According to r²SCAN+rVV10 on rescaled r²SCAN geometries, the bound B–vacancy pair, with the vacancy on the Al site, in ruthenium aluminide (RuAl) (Pm-3m) (B with 8 Ru and 6 Al neighbors, incl. vacancy formation, μ_B from B2H6 with H2 released, μ_Al from pure Al) (remark: not checked against measurements) has a heat of solution without zero-point correction of 2.22 eV and a dissolution energy with r2SCAN zero-point correction of 1.82 eV.
According to DFT (r2SCAN), a W substitutional on Si (WSi) in tantalum disilicide (TaSi2) (P6_222) (remark: not checked against measurements) has a solution energy of W relative to bulk W and bulk Si of 2.64 eV.
At the PBE0-D3(BJ) on r²SCAN+rVV10 geometries level, one Ne atom in porous OSG low-k dielectric (SiCOH) with Si:CH3 = 3:2 (represented by Si27C18O45H54) (lowest-energy site in one cell, centered 2.69 Å from the nearest atom of the pristine glass, shortest contact Ne–H 2.75 Å) (remark: not checked against measurements; the glass is a bond-switching model) shows a ΔE_sol (free gas → dissolved state, negative if exothermic) of -0.07 eV.
According to RPBE on r²SCAN geometries, a Ni substitutional on Si (NiSi) in tungsten disilicide (WSi2) (I4/mmm) (element-rich limits at μi = μi(pure element) or where a vacancy formation energy reaches zero, other compounds neglected) (remark: not checked against measurements; may not be converged with the cell's size) has a heat of solution of bulk nickel at the W-rich limit of 0.51 eV and a heat of solution of bulk nickel at the Si-rich limit of 0.96 eV.
According to RPBE on r²SCAN geometries, a Cr substitutional on Sc (CrSc) in scandium trialuminide (Al3Sc) (Pm-3m) (remark: not checked against measurements) has a solution energy of Cr relative to bulk Cr and bulk Sc of 1.94 eV.
At the RPBE on r²SCAN geometries level, an Al interstitial defect (Al(i)) in Ta5N6 (P6_3/mcm) (remark: not checked against measurements) shows a heat of solution of Al from bulk aluminum of 1.14 eV.
At the DFT (r2SCAN) level, interstitially incorporated Al in amorphous SiO2 (q = +1, EF = Eg/2 above the VBM, average of the lowest-energy sites of all cells) (remark: not checked against measurements; a learned potential made the glass) shows a formation energy with μ_Al = E(bulk Al) of 0.61 eV and a solution energy relative to an isolated Al atom of -2.97 eV.
At the r²SCAN+rVV10 on rescaled r²SCAN geometries level, interstitial F in NiSi (Pnma) (most stable site, F taken from HF with release of H2) (remark: not checked against measurements) shows a heat of solution without zero-point correction of 3.35 eV and a dissolution energy with r2SCAN zero-point correction of 3.30 eV.
According to DFT (r2SCAN), interstitially incorporated Sr in amorphous Si3N4 (q = +2, EF = Eg/2 above the VBM, average of the lowest-energy sites of all cells) (remark: not checked against measurements; a learned potential made the glass; the guest binds to a flaw of the glass in some cells) has a formation energy with μ_Sr = E(bulk Sr) of -1.21 eV and a solution energy relative to an isolated Sr atom of -3.04 eV.
At the optB86b-vdW on r²SCAN geometries level, Ta on Ti's site in Ti2N (P42/mnm) (remark: not checked against measurements) shows a solution energy of Ta relative to bulk Ta and bulk Ti of 0.67 eV.
At the r²SCAN+rVV10 level, one triplet O2 molecule in hydrogenated amorphous silicon nitride (a-SiN:H, 20 at.% H, Si44N62H26 supercell) (lowest-energy site in one cell, centered 2.55 Å from the nearest atom of the pristine glass, shortest contact O–H 2.61 Å) (remark: not checked against measurements; the glass is a bond-switching model; the search can miss sites where the gas takes an electron or reacts) shows a ΔE_sol (free gas → dissolved state, negative if exothermic) of -0.34 eV and a change in zero-point energy on dissolution of 0.01 eV.
According to RPBE on r²SCAN geometries, a Sn substitutional on Zr (SnZr) in zirconium nitride (ZrN) (Fm-3m) (element-rich limits at μi = μi(pure element) or where a vacancy formation energy reaches zero, other compounds neglected) (remark: not checked against measurements) has a heat of solution of bulk tin at the Zr-rich limit of 5.57 eV and a heat of solution of bulk tin at the N-rich limit of 3.60 eV.